| Crystal | System | Method | Remark | Effective activation Gibbs energy at 25 °C (maximum rise above the lowest preceding minimum, reactants included) [kJ/mol] | Decadic logarithm of the Eyring–Polanyi rate per bond in s⁻¹ at 25 °C with etchant at 1 mol dm⁻³ |
|---|---|---|---|---|---|
| the aqueous cleavage of the Ge-Ge bond of Ge(GeH3)F2-GeH3 (a cluster model of germanium) by F⁻ | 3 further explicit waters, etchant at 1 mol/L, associative path | r2SCAN-D4/SMD//B3LYP-D4 | this method missed its lab check; B3LYP-D4 and ωB97M-V disagree, so the saddle may be misplaced; ωB97M-V's barriers for Ge and SiGe are far above those from measured etch rates | 117.2 | -7.7 |
| the aqueous cleavage of the Si-H bond of Si(SiH3)F2-H (a cluster model of silicon) by HF2⁻ | 3 further explicit waters, etchant at 1 mol/L, associative path | ωB97M-V/C-PCM//B3LYP-D4 | this method missed its lab check | 36.5 | 6.4 |
| H3O⁺-mediated Si–O bond hydrolysis in Si(OH)3–OSiF3 (SiO2 cluster model) in aqueous solution | 3 additional explicit water molecules, 1 M etchant, associative mechanism | LC-ωPBE-D3(BJ)/SMD//B3LYP-D4 | this method missed its lab check; probably too high, as the hydronium must stay beside the bond | 79.7 | -1.2 |
| OH⁻-induced splitting of Sn(OH)3-OSn(OH)3 (SnO2 model cluster) at its Sn–O bond under aqueous conditions | 1 further explicit water, etchant at 1 mol/L, hydrolysis | LC-ωPBE-D3(BJ)/SMD//B3LYP-D4 | this method missed its lab check; the metal has fewer neighbors than in many solids, so may react far more easily than its film; the metal may hold too few waters; with so few waters the separated reactants lie too high, so the etchant seems too reactive; ωB97M-V's barriers on metals are below measured ones; forms with a further bridge, which can be much lower, were left out | 45.7 | 4.8 |